PBEsol on HSE06 geometries run on HfO2/SiO2 on Si0.75Ge0.25(001) pseudomorphically strained to Si, mean line of the regular O atoms inside the amorphous HfO2 in a stack (remark: one small model of the interface; the alloy is an ordered stand-in) finished: atom-to-atom standard deviation σ of the O 1s chemical shift (initial state) = 0.23 eV
r²SCAN run on a-InGaZnO4 obtained at a quenching rate of 270 K ps⁻¹, 96 O atoms, sample 6, generated by quenching, no defect introduced (remark: not checked against measurements; a learned potential made the glass) finished: SD over atoms of the O 1s chemical shift (initial state) = 0.36 eV, lowest O 1s binding energy relative to the mean over O atoms (initial state) = -0.98 eV, maximum ΔEB(O 1s) (initial-state, relative to the atoms' mean) = 0.85 eV
PBEsol on HSE06 geometries run on SiO2 on Si(001), mean line of the regular O atoms inside the amorphous SiO2 in a stack (remark: one small model of the interface) finished: atom-to-atom standard deviation σ of the O 1s chemical shift (initial state) = 0.10 eV
PBEsol on HSE06 geometries run on La-doped HfO2/SiO2 on Si(001), mean line of the regular O atoms inside the amorphous SiO2 on the channel's upper face in a stack (remark: one small model of the interface) finished: atom-to-atom standard deviation σ of the O 1s chemical shift (initial state) = 0.16 eV
r²SCAN run on a-InGaZnO (In:Ga:Zn = 10:1:1), 105 O atoms, sample 4, generated by quenching, no defect introduced (remark: not checked against measurements; a learned potential made the glass) finished: SD over atoms of the O 1s chemical shift (initial state) = 0.28 eV, lowest O 1s binding energy relative to the mean over O atoms (initial state) = -0.62 eV, maximum ΔEB(O 1s) (initial-state, relative to the atoms' mean) = 0.85 eV
r²SCAN run on a-InGaZnO (In:Ga:Zn = 5:1:6), 90 O atoms, sample 3, generated by quenching, no defect introduced (remark: not checked against measurements; a learned potential made the glass) finished: SD over atoms of the O 1s chemical shift (initial state) = 0.33 eV, lowest O 1s binding energy relative to the mean over O atoms (initial state) = -0.82 eV, maximum ΔEB(O 1s) (initial-state, relative to the atoms' mean) = 0.88 eV
r²SCAN run on amorphous Ga-Zn-O with Ga:Zn = 1:5, 78 O atoms, sample 2, generated by quenching, no defect introduced (remark: not checked against measurements; a learned potential made the glass) finished: SD over atoms of the O 1s chemical shift (initial state) = 0.38 eV, lowest O 1s binding energy relative to the mean over O atoms (initial state) = -1.06 eV, maximum ΔEB(O 1s) (initial-state, relative to the atoms' mean) = 0.72 eV
PBEsol on HSE06 geometries run on SiO2 on unstrained Si0.5Ge0.5(001), mean line of the regular O atoms inside the amorphous SiO2 in a stack (remark: one small model of the interface; the alloy is an ordered stand-in) finished: atom-to-atom standard deviation σ of the O 1s chemical shift (initial state) = 0.12 eV
PBEsol on r²SCAN geometries run on TiN(111)/orthorhombic Hf0.5Zr0.5O2/TiN(111) stack with 5.6 additional O atoms per nm², mean line of the regular O atoms 3 to 5.5 Å from the metal in the orthorhombic Hf0.5Zr0.5O2 in a stack (remark: one small model of the interface; the oxide has a head-to-head domain wall) finished: atom-to-atom standard deviation σ of the O 1s chemical shift (initial state) = 0.37 eV
r²SCAN run on amorphous In-Ga-Zn oxide (In:Ga:Zn = 1:1:4), 84 O atoms, defect-free, quenched sample 2 (remark: not checked against measurements; a learned potential made the glass) finished: SD over atoms of the O 1s chemical shift (initial state) = 0.40 eV, lowest O 1s binding energy relative to the mean over O atoms (initial state) = -0.95 eV, maximum ΔEB(O 1s) (initial-state, relative to the atoms' mean) = 1.30 eV
PBEsol on HSE06 geometries run on a-HfO2 on a-In3GaZn2O8, mean line of the regular O atoms inside the amorphous HfO2 in a stack (remark: one small model of the interface) finished: atom-to-atom standard deviation σ of the O 1s chemical shift (initial state) = 0.28 eV
PBEsol on HSE06+D3(BJ) geometries run on amorphous Al2O3 on monolayer MoS2, mean line of the regular O atoms inside the amorphous Al2O3 in a stack (remark: one small model of the interface) finished: atom-to-atom standard deviation σ of the O 1s chemical shift (initial state) = 0.46 eV